Q: What does AM05 give for the (101) surface of Sr3Ti2O6 in I4/mmm (3.8 Å film) (remark: doubtful)?
A: The workfunction is 0.9 eV.

Q: What does r2SCAN give for an ultrathin sheet of TaNbAgS4 (remark: doubtful)?
A: The workfunction is 5.9 eV.

Q: What does SG4 give for the Pd2Au8Ag (110) surface in C2/m (7.8 Å film)?
A: The workfunction is 4.9 eV.

Q: What does LDA give for the V2W (10-10) surface in P6_3/mmc (8.5 Å film)?
A: The workfunction is 4.7 eV.

Task: estimate the r2SCAN result for an oxygen-for-fluorine substitution in a sheet of TiF (1 in 18) (remark: doubtful).
Answer: workfunction 4.5 eV

Task: estimate the r2SCAN result for the CaNiGa2 (110) surface in Cmcm (3.7 Å film).
Answer: workfunction 3.3 eV

Q: What does r²SCAN+rVV10 give for the Ba3Au (110) surface in Cmcm (8.4 Å film)?
A: The workfunction is 2.4 eV.

Q: What does HISS give for the (001) surface of Ag2Zn8Ga in C2/m (19.0 Å film)?
A: The workfunction is 4.1 eV.

Task: estimate the LDA result for the (100) surface of ZrCoPt2 in I4/mmm (7.8 Å film).
Answer: workfunction 4.7 eV

Q: What does r2SCAN give for a (110)-oriented film of Ir4Co5 (about 11 Å thick ({100} on the underlying cubic axes)) (remark: doubtful)?
A: The workfunction is 4.8 eV.

Q: What does r²SCAN+SOC give for the SrCu2AsSb (100) surface in P4/nmm (4.4 Å film)?
A: The workfunction is 3.9 eV.

Task: estimate the r²SCAN-L result for the VP4 (001) surface in C2/m (4.9 Å film).
Answer: workfunction 5.4 eV

Q: What does HSE06 give for the (010) surface of MgRhSi2 in Cmcm (17.9 Å film)?
A: The workfunction is 3.5 eV.

Q: What does r2SCAN give for the Sc3AuGa2 (110) surface in P4/mmm (7.2 Å film)?
A: The workfunction is 4.0 eV.

Task: estimate the r2SCAN result for the TaCo (110) surface in Cmcm (12.7 Å film).
Answer: workfunction 4.2 eV

Q: What does HSE06 give for the (010) surface of CoCu4Al5 in C2/m (4.0 Å film) (remark: doubtful)?
A: The workfunction is 4.5 eV.

Task: estimate the r2SCAN result for the MgPd5Zn2 (100) surface in I4/mmm (6.1 Å film).
Answer: workfunction 4.6 eV

Task: estimate the SOGGA result for the Y4RhNi (001) surface in C2/c (7.6 Å film).
Answer: workfunction 3.2 eV

Task: estimate the LDA result for a (001)-oriented film of ScTiSi (about 7 Å thick (on the ordered crystal's own axes), with Y for the outermost Sc).
Answer: workfunction 2.8 eV

Task: estimate the PBEsol result for the (110) surface of monoclinic V6C5 in C2/m (12.5 Å film).
Answer: workfunction 3.5 eV

Q: What does r2SCAN give for the (100) surface of ScPd2In7 in I4/mmm (6.8 Å film)?
A: The workfunction is 4.3 eV.

Task: estimate the r²SCAN+rVV10 result for the Ir3InAl2 (110) surface in P4/mmm (10.5 Å film).
Answer: workfunction 5.0 eV

Task: estimate the PBEsol result for a (10-10)-oriented film of FePt2 (about 13 Å thick, with Mn for the outermost Fe).
Answer: workfunction 5.1 eV

Task: estimate the HISS result for the CePd2Si2 (100) surface in I4/mmm (4.1 Å film) (remark: doubtful).
Answer: workfunction 4.1 eV